At the transition-state theory on r2SCAN+rVV10 level, the reaction C4H11O3Si* + H* → Si(nBu)(OH)3 at a full inhibitor layer of butyltrihydroxysilane (bound by Si(nBu)(OH)3 + OH* → SiC4H11O3* + H2O; 4.2 per nm²) on amorphous HfO2 with 6.7 OH/nm² (1.19 nm² of surface per supercell) (remark: this method missed its lab check on layers' densities and losses; one patch of a glass that a learned potential made; the loss may only thin the layer; the reference surface relaxed to a lower form) shows a log10 of the site-normalised net rate (s⁻¹) at 150 °C, parallel reactions not considered of -7.6, a log10 of the site-normalised net rate (s⁻¹) at 250 °C, parallel reactions not considered of -2.0, a log10 of the site-normalised net rate (s⁻¹) at 350 °C, parallel reactions not considered of 1.7 and a log10 of the site-normalised net rate (s⁻¹) at 450 °C, parallel reactions not considered of 4.4.